Q: What does AM05 give for MnSnBa2O6 (P4/mmm, No. 123) (remark: not the ground state)?
A: The magnetization M is 0.30 μB per atom.

Q: What does optB88-vdW give for Pb2FeSbO6 (P4/mmm, No. 123) (pressure: 4 GPa)?
A: The magnetization M is 0.44 μB per atom.

Q: What does WC give for Al2CuCo (R3m, No. 160) (under biaxial strain of +3% in the (10-10) plane)?
A: The magnetization M is 0.28 μB per atom.

Task: estimate the DFT-r2SCAN result for VSn3S8 (Pmm2, No. 25).
Answer: magnetization M 0.10 μB per atom